formula  symmetry  case  theory  result
ordered PbS₀.₈Se₀.₂  C2/m  (010)-oriented surface, film 8.6 angstroms in thickness  DFT (PBE)  mean nearest-neighbour distance 2.763 Å; film thickness t from the outermost nuclear positions 6.572 Å; smallest interatomic separation 2.742 Å
ScZr₃Si₄  Imm2  (100)-oriented surface, film 3.8 angstroms in thickness  DFT (PBE)  mean nearest-neighbour distance 2.582 Å; film thickness t from the outermost nuclear positions 2.622 Å; smallest interatomic separation 2.427 Å
ReSSe  P-3m1  sheet, 4 layers  PBE+D3(BJ)  mean nearest-neighbour distance 2.439 Å; vertical distance between the top and bottom atoms 22.43 Å; average interlayer spacing 6.302 Å
LuIn₃  Pm3̄m  (111)-oriented surface, film 5.2 angstroms in thickness  DFT (LDA)  mean nearest-neighbour distance 2.976 Å; film thickness t from the outermost nuclear positions 2.828 Å; smallest interatomic separation 2.965 Å